Simulation summary

GaSc6As2S3 [C2/m]; r²SCAN; resistivity times mean free path along worst axis: 30.4 ×10⁻¹⁶ Ω m²
Cu3S2F2 [P21/c]; r²SCAN; resistivity times mean free path along worst axis: 516 ×10⁻¹⁶ Ω m²
Zn2Pd2La [I4/mmm]; r²SCAN; resistivity times mean free path along worst axis: 17.6 ×10⁻¹⁶ Ω m²
Ti2ZrAg2S6 [P-31m]; r²SCAN; resistivity times mean free path along worst axis: 982 ×10⁻¹⁶ Ω m²
Al4AgPd3La2 [P-4m2]; r²SCAN; resistivity times mean free path along worst axis: 27.0 ×10⁻¹⁶ Ω m²
BiLa6Sb3Te2 [C2/m]; r²SCAN+rVV10; resistivity times mean free path along worst axis: 31.3 ×10⁻¹⁶ Ω m²
In3AuNi2Mg3 [P-62m]; r²SCAN; resistivity times mean free path along worst axis: 18.1 ×10⁻¹⁶ Ω m²
Ti3Co2Au [P4/mmm]; r²SCAN; resistivity times mean free path along worst axis: 17.0 ×10⁻¹⁶ Ω m²; spin polarisation of current: 36 %
Au3Sr2 [Cmcm]; r²SCAN; resistivity times mean free path along worst axis: 27.3 ×10⁻¹⁶ Ω m²
Ti8Ir2Ga [C2/m]; r²SCAN; resistivity times mean free path along worst axis: 47.0 ×10⁻¹⁶ Ω m²
CuPtPdMg3Y3 [P-6]; r²SCAN; resistivity times mean free path along worst axis: 26.7 ×10⁻¹⁶ Ω m²
Cu4Pd [P42/m]; r²SCAN; resistivity times mean free path along worst axis: 10.9 ×10⁻¹⁶ Ω m²